With r2SCAN, we obtain for Ga₂GeN₄Zn (P4̄2m) (temperature: 300, grain: 20) a lattice thermal conductivity along c at 300 K by the Boltzmann equation in r2SCAN of 92.69 W/(m K).
Calculations on ordered Sn₀.₇₅Ge₀.₂₅Te (R3m) (temperature: 300) with Boltzmann equation in PET-MAD, on a structure that the potential relaxed and DFT didn't yield a share of the lattice thermal conductivity that is tunnelling between modes at 300 K by the Boltzmann equation in a learned potential of 13.13 %, a share of the heat-carrying phonons' scattering that is by four-phonon collisions at 300 K by the Boltzmann equation in a learned potential of 25.4 %, a free path beyond which half of the heat is carried at 300 K by the Boltzmann equation in a learned potential of 3.9 nm, a lattice thermal conductivity along a at 300 K by the Boltzmann equation in a learned potential of 1.56 W/(m K), a lattice thermal conductivity along b at 300 K by the Boltzmann equation in a learned potential of 1.56 W/(m K) and a lattice thermal conductivity along c at 300 K by the Boltzmann equation in a learned potential of 1.64 W/(m K).
With r2SCAN, we obtain for L12-ordered AgCu₃ a density of 9.58 g/cm³, an energy above competing phases of 101 meV/atom, a cohesive energy of 3.54 eV/atom and a states at Fermi level of 0.29 per eV per atom.
With r2SCAN, we obtain for ordered MgSe₀.₅S₀.₅ (R3̄m) a density of 3.48 g/cm³, an energy above competing phases of 19 meV/atom and a cohesive energy of 3.78 eV/atom.
With PBEsol, we obtain for GaInNi₃Zn (P6̄m2) a bulk modulus of 133 GPa.
Calculations on CaCs₂Te₂ (Cmc2₁) with HSE06 yield a computed band gap of 3.02 eV.
Calculations on As₄SiSnZn₂ (I4̄) with HSE06 yield a net moment of 0.00 μB per atom.
With r2SCAN+rVV10, we obtain for NdScTe₆ (Pm) (remark: 4f moments left out) a net moment of 0.00 μB per atom.
Calculations on O₂₀Ta₂Ti₃V₄W (Cmm2) with r2SCAN+U (remark: the magnetic order is undecided) yield a net moment of 0.13 μB per atom.
Calculations on C₄MnSc₃ (Immm) with r2SCAN yield a density of 4.33 g/cm³, an energy above competing phases of -32 meV/atom, a cohesive energy of 6.27 eV/atom and a states at Fermi level of 0.25 per eV per atom.
With Boltzmann equation in PET-OMat, on a structure that the potential relaxed and DFT didn't, we obtain for Mg3NiO4 (Pm-3m) (temperature: 300, grain: 20) a mean lattice thermal conductivity in grains of 20 nm at 300 K by the Boltzmann equation in a learned potential of 8.55 W/(m K).
Calculations on Mo₃O₁₄V₂ (P2/c) with r2SCAN+U, of the electrons alone, at long wavelengths yield a birefringence of 0.549 and a refractive index of 2.281.
Calculations on Ba₂NbO₆Ti (Fm3̄m) with r2SCAN+rVV10 yield a highest plasma frequency of any direction of 3.48 eV.
With r2SCAN, we obtain for BiLaTe₃Y₃ (Pm3̄m) a ratio of the second-greatest to the greatest of the three principal plasma energies of 1, a share of sunlight that a flat surface absorbs of 56 %, a transmittance of daylight through a film 10 nm thick of 62 %, a plasmonic quality −ε1/ε2 at 633 nm of 0.00, a reflectance at 633 nm of 20 % and a contrast of the reflectance between polarisations at 633 nm of 0 points.
With r2SCAN+rVV10, we obtain for ZnHf4Se8 (Pmma) a net moment of 0.00 μB per atom.
With r2SCAN, we obtain for Al₂O₆Se (P321) a volume of 8.9 Å³ per atom.